Simulation summary

the aqueous cleavage of the Si-Si bond of SiH(SiH3)(OH)-SiH3 (a cluster model of silicon) by H3PO4 (3 further explicit waters, etchant at 1 mol/L, direct path with no adduct) was studied in DLPNO-CCSD(T)/CBS//B3LYP-D4 plus ωB97M-V/SMD solvation (remark: this method missed its lab check), where its reactant-complex free energy at 25 °C, referenced to the free reactants equals 29.3 kJ/mol, its Gibbs energy of activation Δ‡G at 25 °C referenced to the separated reactants (Si–O bond making, Si–Si bond breaking, 2 hydrogen transfers) equals 122.9 kJ/mol and its G(product complex) − G(separated reactants) at 25 °C equals -65.5 kJ/mol.

Within ωB97M-V/C-PCM//B3LYP-D4, H2SO5 oxidation of the Si–H bond of the Si model cluster SiH(SiH3)2–H in water (3 extra explicit H2O, preassociated etchant at 1 mol/L, concerted oxidation) (remark: this method missed its lab check) is found to have a reactant-complex free energy at 25 °C, referenced to the free reactants of 36.5 kJ/mol and a G(product complex) − G(separated reactants) at 25 °C of -396.4 kJ/mol.